With r2SCAN, we obtain for Pt3Zr [P63/mmc] an energy of formation of -1.1 eV per atom. Calculations on Fe15ReP64 [C2] with r2SCAN yield an energy of formation of -0.3 eV per atom. With r²SCAN+rVV10, we obtain for Si2CN4 [C2] an energy of formation of -0.8 eV per atom. Calculations on Mo2KSbO8 [P-1] with r2SCAN yield an energy of formation of -2.0 eV per atom. Calculations on ReW12Sc7O48 [P1] with r2SCAN yield an energy of formation of -2.7 eV per atom. Calculations on ZnCu2SiSe4 [Pc] with HSE06 yield an energy of formation of -0.6 eV per atom. Calculations on Ni5CaSb3 [Cmcm] with r2SCAN yield an energy of formation of -0.3 eV per atom. With r²SCAN+rVV10, we obtain for BiNaS2 [R-3m] an energy of formation of -0.9 eV per atom. Calculations on double perovskite WCaSr2O6 [P21/c] with r2SCAN yield an energy of formation of -3.1 eV per atom. With r²SCAN+rVV10, we obtain for Bi2In5Sb [Fmmm] (spin-restricted) an energy of formation of 0.0 eV per atom. Calculations on Ce5Si3 [I4/mcm] with r2SCAN yield an energy of formation of -0.6 eV per atom. Calculations on BiAl5Ca5 [P-6m2] with r2SCAN yield an energy of formation of -0.5 eV per atom. With r2SCAN, we obtain for lithiowodginite (Ta3LiO8) an energy of formation of -3.0 eV per atom. Calculations on Al8AuAg7O16 [P-6m2] with HSE06 yield an energy of formation of -2.0 eV per atom. Calculations on Zn7Cd16PbSe16S8 [Pm] with HSEsol yield an energy of formation of -0.8 eV per atom. Calculations on As16S17 [P2] with r²SCAN+rVV10 yield an energy of formation of -0.1 eV per atom. With r²SCAN+U, we obtain for CoSr2TeO6 [P21/c] an energy of formation of -2.2 eV per atom. Calculations on ZnCa [Cmcm] with r2SCAN yield an energy of formation of -0.2 eV per atom. With r2SCAN, we obtain for W5Nb5Ta2 [C2/m] an energy of formation of -0.1 eV per atom. Calculations on Pr2NbO4(AsO4) [I-4m2] with r2SCAN yield an energy of formation of -2.9 eV per atom. With r2SCAN, we obtain for FeMo5Ta6 [Immm] an energy of formation of -0.2 eV per atom. Calculations on Mn2GaSbO6 [R3] with r²SCAN+U yield an energy of formation of -2.0 eV per atom. Calculations on 1T-HfTe2 [P-3m1] with optB88-vdW yield an energy of formation of -0.8 eV per atom. Calculations on pyrochlore Sc2Ge2O7 with HSE06 yield an energy of formation of -2.6 eV per atom. With r2SCAN, we obtain for Zn5TeSe4 [I-4] an energy of formation of -0.8 eV per atom. Calculations on Ga2Hf5C3 [R-3m] with r2SCAN yield an energy of formation of -0.9 eV per atom. Calculations on In15RhTe8S16 [Cm] (no spin) with HSEsol yield an energy of formation of -0.5 eV per atom. Calculations on olivine-type Al2MgS4 with r²SCAN+rVV10 yield an energy of formation of -1.4 eV per atom. Calculations on Mo3Li4O8 [C2] with r²SCAN+U+rVV10 yield an energy of formation of -2.1 eV per atom. With r²SCAN+rVV10, we obtain for BaZnC2N4 [Pbca] an energy of formation of -0.6 eV per atom. Calculations on CuNbZr [P4/nmm] with r2SCAN yield an energy of formation of -0.1 eV per atom. Calculations on Pt2CoCaSi2 [Cmmm] with r2SCAN yield an energy of formation of -0.8 eV per atom.